SnSbSe3 [P-3m1] / DFT (r2SCAN) / net spin moment 0.0 μ_B/atom
ZrTe5 [Cmcm] / r2SCAN+D4 / net spin moment 0.0 μ_B/atom
K2InGaSn4 [P2_12_12_1] / r2SCAN+rVV10 / net spin moment 0.0 μ_B/atom
Cu37In3Ga6Si6 [R3m] / DFT (r2SCAN) / net spin moment 0.0 μ_B/atom
Bi4MoTeO12 [P2_1] / DFT (r2SCAN) / net spin moment 0.0 μ_B/atom
Cu3Sc2GaO6 [P6_3/mcm] / r2SCAN+U / net spin moment 0.0 μ_B/atom
PtAl2Te4 [I4/m] / HSE06+D3 / net spin moment 0.0 μ_B/atom
RbCuS [P6_3/mmc] / hybrid DFT (HSE06) / net spin moment 0.0 μ_B/atom
Co2AlB2 [Cmmm] / DFT (r2SCAN) / net spin moment 0.0 μ_B/atom
CsRbMgCd2Te4 [Ima2] / r2SCAN+rVV10 / net spin moment 0.0 μ_B/atom
SbOF2 [C2/c] / r2SCAN+rVV10 / net spin moment 0.0 μ_B/atom
PbTe [Cmcm] / rev-vdW-DF2 / net spin moment 0.0 μ_B/atom
ordered In0.5Al0.5P [Pmn2_1] / DFT (r2SCAN) / net spin moment 0.0 μ_B/atom
ZnBr2 [Ibam] / HSE06+D3 / net spin moment 0.0 μ_B/atom
V2O5 [C2] / r2SCAN+rVV10 / net spin moment 0.0 μ_B/atom
GaSiP2ON5 [P1] / DFT (r2SCAN) / net spin moment 0.0 μ_B/atom
CdSc2O4 [Cmcm] / DFT (r2SCAN) / net spin moment 0.0 μ_B/atom
Na3SrTa4O12 [Im-3] / DFT (r2SCAN) / net spin moment 0.0 μ_B/atom
Ti6PtPb [Pm-3] / DFT-PBEsol / net spin moment 0.0 μ_B/atom
CsAu3 [R-3m] / r2SCAN+rVV10 / net spin moment 0.0 μ_B/atom
Sr2N [P-3m1] / optB86b-vdW / net spin moment 0.0 μ_B/atom
FeO [I-4m2] / r2SCAN+U / net spin moment 0.0 μ_B/atom
LuYGaSbO7 [Imma] / DFT (r2SCAN) / net spin moment 0.0 μ_B/atom
CaMgSn [F-43m] / DFT (r2SCAN) / net spin moment 0.0 μ_B/atom